{"compound": "Mg₁₂RhZn₆", "space_group": "R3̄", "method": "r²SCAN", "remark": "metallic, and in good metals electrons carry most of the heat", "bulk over shear modulus": 2.53, "longitudinal sound speed [km/s]": 4.72, "transverse sound speed [km/s]": 2.40, "mean sound speed [km/s]": 2.69, "Debye temperature [K]": 302, "minimum lattice thermal conductivity [W/(m K)]": 0.75}